amorphous In-Ga oxide (In:Ga = 1:5), Ga atom (bonded to 4 O; to 5 O without the defect; 1.95 Å from the defect) at an O vacancy (charge 0; the missing O was bonded to 4 Ga; nearest metals Ga at 1.5 Å, Ga at 2.0 Å, Ga at 2.3 Å, Ga at 2.4 Å and Ga at 3.3 Å) | LAK on r²SCAN geometries (remark: such values missed their lab check; a learned potential made the glass) | quadrupole coupling C_Q of ⁷¹Ga 13.8 MHz